{"formula": "Nd2(C2O4)3·6H2O", "sg": "P-1", "xc": "r2SCAN+rVV10", "electron mass (along a) [m_e]": 5.5}
{"formula": "ZnSb2O(PO4)2", "sg": "P212121", "xc": "r2SCAN meta-GGA", "electron mass (along a) [m_e]": 3.6, "electron mass (along b) [m_e]": 7.1, "electron mass (along c) [m_e]": 16}
{"formula": "BaPb2Te3", "sg": "Immm, No. 71", "xc": "r2SCAN+rVV10", "electron mass (along b) [m_e]": 0.072, "electron mass (along a) [m_e]": 0.72, "electron mass (along c) [m_e]": 2.1}
{"formula": "tetragonal Rb2TeI6", "sg": "P4/mnc, No. 128", "xc": "r2SCAN+rVV10", "electron mass (in the ab plane) [m_e]": 0.55, "electron mass (along c) [m_e]": 0.44}
{"formula": "YIrF6", "sg": "R-3, No. 148", "xc": "r2SCAN meta-GGA", "electron mass (in the ab plane) [m_e]": 2.0, "electron mass (along c) [m_e]": 1.7}
{"formula": "Ag2HgSiTe3Se", "sg": "Cm, No. 8", "xc": "r2SCAN+rVV10", "electron mass (along b) [m_e]": 0.10, "electron mass (at 16° from c) [m_e]": 0.24, "electron mass (at 16° from the normal to the bc plane) [m_e]": 0.26}
{"formula": "Gd3CI3", "sg": "P21/m", "xc": "r2SCAN+rVV10", "electron mass (along b) [m_e]": 0.17, "electron mass (at 3° from the normal to the bc plane) [m_e]": 2.7, "electron mass (at 3° from c) [m_e]": 4.2}
{"formula": "KTlNiF6", "sg": "P-31c", "xc": "r2SCAN+U", "electron mass (in the ab plane) [m_e]": 0.85, "electron mass (along c) [m_e]": 1.3}
{"formula": "C2H8N8O6", "sg": "P-1, No. 2", "xc": "r2SCAN+rVV10", "electron mass (along b) [m_e]": 7.9}
{"formula": "TlBr3", "sg": "R-3", "xc": "r2SCAN+rVV10", "electron mass (in the ab plane) [m_e]": 0.42, "electron mass (along c) [m_e]": 0.41}
{"formula": "Sc(NH3)Cl3", "sg": "P-1, No. 2", "xc": "r2SCAN+rVV10", "electron mass (at 17° from [11−1]) [m_e]": 3.7, "electron mass (at 19° from [1−10]) [m_e]": 10, "electron mass (at 5° from [111]) [m_e]": 12}
{"formula": "CuCrP2S6", "sg": "P21/c", "xc": "r2SCAN+rVV10", "electron mass (along b) [m_e]": 4.1, "electron mass (at 3° from a) [m_e]": 8.2}
{"formula": "C10H12CdN10O12", "sg": "P-1, No. 2", "xc": "r2SCAN+rVV10", "electron mass (at 14° from [1−10]) [m_e]": 8.2, "electron mass (at 12° from [11−1]) [m_e]": 10, "electron mass (at 17° from [111]) [m_e]": 23}
{"formula": "Ca2LaTaO6", "sg": "R-3, No. 148", "xc": "r2SCAN meta-GGA", "electron mass (in the ab plane) [m_e]": 0.89, "electron mass (along c) [m_e]": 0.81}
{"formula": "LaBeThN3", "sg": "P21/m", "xc": "r2SCAN meta-GGA", "electron mass (along b) [m_e]": 0.44, "electron mass (at 9° from c) [m_e]": 0.55, "electron mass (at 9° from the normal to the bc plane) [m_e]": 1.3}
{"formula": "C15H14O5", "sg": "P2_1, No. 4", "xc": "r2SCAN+rVV10", "electron mass (along b) [m_e]": 5.3, "electron mass (at 11° from a) [m_e]": 30}